Calculated properties

* bare (10-10) surface of GaN, ordered monolayer of the carboxylic acid C12H22O2 (R-COOH → RCOO* + H*, R = undec-10-enyl, H* on a surface anion), 2.43 molecules/nm², 2 per cell: r2SCAN+rVV10 on rev-vdW-DF2 geometries (remark: this kind of calculation missed its lab check; such changes were mostly too negative) change in work function on coating (the step in the vacuum level, with no band bending) -1.11 eV